## CaGa(HPO$_4$)(PO$_4$)·2H$_2$O (P2$_1$)
r²SCAN+rVV10 results
volumetric mass density: 2.73 g cm⁻³
energy relative to the most stable decomposition products: 29 meV per atom
cohesive energy: 4.80 eV per atom

## Zn$_4$MgY$_3$ (R$\bar{3}$m)
r2SCAN results
volumetric mass density: 5.37 g cm⁻³
energy relative to the most stable decomposition products: 36 meV per atom
cohesive energy: 2.85 eV per atom
N(E$_F$): 0.53 per eV per atom

## Ti$_8$C$_2$N$_3$ (R$\bar{3}$m)
r2SCAN results
volumetric mass density: 4.84 g cm⁻³
energy relative to the most stable decomposition products: 45 meV per atom
cohesive energy: 6.47 eV per atom
N(E$_F$): 0.49 per eV per atom

## AlCoSc (Amm2)
r2SCAN results
volumetric mass density: 4.66 g cm⁻³
energy relative to the most stable decomposition products: 37 meV per atom
cohesive energy: 4.56 eV per atom
N(E$_F$): 0.58 per eV per atom

## CdMg$_{16}$Sr$_7$P$_{16}$ (Cm)
r²SCANh results
volumetric mass density: 2.92 g cm⁻³
energy relative to the most stable decomposition products: 23 meV per atom

## VHf$_5$Sb$_2$ (I4/mcm)
r2SCAN results
volumetric mass density: 11.72 g cm⁻³
energy relative to the most stable decomposition products: -10 meV per atom
cohesive energy: 5.63 eV per atom
N(E$_F$): 0.78 per eV per atom

## Sn$_2$MgBa (Pnma)
r2SCAN results
volumetric mass density: 5.21 g cm⁻³
energy relative to the most stable decomposition products: 52 meV per atom
cohesive energy: 3.14 eV per atom
N(E$_F$): 0.16 per eV per atom

## Ti4N5 (C2/m)
r2SCAN results
volumetric mass density: 4.67 g cm⁻³
energy relative to the most stable decomposition products: 28 meV per atom
cohesive energy: 6.48 eV per atom
N(E$_F$): 0.21 per eV per atom

## Ta$_2$B (I4/m)
r2SCAN results
volumetric mass density: 15.23 g cm⁻³
energy relative to the most stable decomposition products: 24 meV per atom
cohesive energy: 7.92 eV per atom
N(E$_F$): 0.45 per eV per atom
lab value: Ta2B (I4/mcm): density = 15.24 g/cm³ (X-ray density)

## Ca3GeN3 (R-3)
r²SCAN+rVV10 results
volumetric mass density: 3.49 g cm⁻³
energy relative to the most stable decomposition products: 2 meV per atom
cohesive energy: 4.63 eV per atom

## Ti8C3N (R-3m)
r2SCAN results
volumetric mass density: 4.56 g cm⁻³
energy relative to the most stable decomposition products: 14 meV per atom
cohesive energy: 6.34 eV per atom
N(E$_F$): 0.34 per eV per atom

## PtHf$_{15}$C$_8$N$_8$ (P1)
r2SCAN results
volumetric mass density: 13.09 g cm⁻³
energy relative to the most stable decomposition products: 112 meV per atom
cohesive energy: 7.66 eV per atom
N(E$_F$): 0.16 per eV per atom

## ZnMgSi$_2$As$_4$ (I$\bar{4}$)
r2SCAN results
volumetric mass density: 4.12 g cm⁻³
energy relative to the most stable decomposition products: 13 meV per atom
cohesive energy: 3.33 eV per atom

## TiCa$_6$O$_8$ (Fm$\bar{3}$m)
r²SCAN+U results
volumetric mass density: 3.31 g cm⁻³
energy relative to the most stable decomposition products: 12 meV per atom

## Pb7BeSn24Te32 (R3m)
r2SCAN results
volumetric mass density: 6.50 g cm⁻³
energy relative to the most stable decomposition products: 16 meV per atom
cohesive energy: 3.03 eV per atom

## Zn$_2$Pd$_2$Ba (I4/mmm)
r2SCAN results
volumetric mass density: 7.54 g cm⁻³
energy relative to the most stable decomposition products: 58 meV per atom
cohesive energy: 3.16 eV per atom
N(E$_F$): 0.34 per eV per atom